reaction Ir(C2H4)2(acac)* → Ir(C2H4)2* + acac* on Ir(111) precovered with 7.4 Si per nm², 1.61 nm² cell, acac: acetylacetonate by harmonic transition-state theory on r2SCAN+rVV10//rev-vdW-DF2 (remark: the same calculation in rev-vdW-DF2 missed its lab check on clean surfaces' barriers; may be too fast, as any rise to the separated fragments isn't counted) → base-10 logarithm of the forward reaction rate constant in s⁻¹ at 200 °C 9.1, base-10 logarithm of the forward reaction rate constant in s⁻¹ at 300 °C 9.7, base-10 logarithm of the forward reaction rate constant in s⁻¹ at 400 °C 10.1, log10 γ at 300 °C, γ = reaction probability per gas-surface collision 0.0
HCOOH* → CHOH* + O* on Mo(110) precovered with 1.7 C6H6/nm², 1.75 nm² cell by harmonic transition-state theory on RPBE//rev-vdW-DF2 (remark: the barrier may be too high, as the path starts above the reactants' lowest state) → base-10 logarithm of the forward reaction rate constant in s⁻¹ at 200 °C 9.9, base-10 logarithm of the forward reaction rate constant in s⁻¹ at 300 °C 10.6, base-10 logarithm of the forward reaction rate constant in s⁻¹ at 400 °C 11.0, log10(k_rev/s⁻¹) at 300 °C, per site at unit coverages -0.1